LDA run on IrSbP (No. 14), (010) slab, 6.2 Å film finished: theoretical smallest direct gap = 0.606 eV
LDA run on hcp Au (P63/mmc), (11-20) surface, 4.3 Å film (remark: doubtful) finished: density of states within about 0.2 eV of the Fermi level = 0.364 states/eV per atom
SG4 run on Cs4Cu2SbBi (No. 38), neutral Sb-on-Bi antisite, 32-atom cell, from the pure elements finished: formation energy = -0.29 eV
r²SCAN run on In2Al2NP3 (P3m1), neutral In vacancy (next to 3 N and 1 P), 32-atom cell finished: mean outward shift of the defect site's first shell of neighbours = 0.241 Å, largest shift of a host atom = 0.406 Å
MACE-MPA-0 (machine-learned potential) run on rutile HfO2, neutral O self-interstitial, 24-atom cell, Hf-rich finished: formation energy = 7.20 eV
HSE06 run on TaMgN2 (No. 141), O dopant on a N site, 1 in 16 finished: density of states within about 0.4 eV of the Fermi level = 0.127 states/eV per atom
HSE12s run on InZn2AgSc4 (No. 166), Al dopant on a Zn site, 1 in 8 finished: density of states within about 0.4 eV of the Fermi level = 0.541 states/eV per atom
PET-OMAD-S (machine-learned potential) run on ordered Sr0.8Ca0.2S (No. 139) finished: lowest optical phonon at the zone centre (negative if imaginary) = 52.20 cm⁻¹
rev-vdW-DF2 run on TiCo2Al2 (I4/mmm) finished: density of states within about 0.4 eV of the Fermi level = 0.968 states/eV per atom, spin polarisation near the Fermi level = -30.33 %, largest spin moment on one atom = 1.232 μB
PBEsol run on VTiO4 (No. 51), (100) slab, 3.8 Å film finished: net magnetic moment = 0.11 μB/atom
r²SCAN run on Ag4SrGe2 (No. 65) finished: volume = 20.4 Å³/atom
PBEsol run on ordered NbW0.5Mo0.5 (No. 225), (110) slab, 9.0 Å film finished: density of states within about 0.2 eV of the Fermi level = 0.900 states/eV per atom
r2SCAN+rVV10 run on Au4CuGa (Cmmm), (100) surface, 8.3 Å film (remark: doubtful) finished: work function = 4.89 eV
r²SCAN run on Hf6O (C2/m), S substituting for O, 1 in 4 (remark: doubtful) finished: substitution energy = 3.27 eV
vdW-DF3-opt2 run on CoScBN (No. 129), (100) slab, 9.9 Å film finished: work function = 4.33 eV
HSE03 run on Al3Zn4MgCa2 (No. 21), Si dopant on an Al site (5-fold site), 1 in 9 finished: density of states within about 0.4 eV of the Fermi level = 0.354 states/eV per atom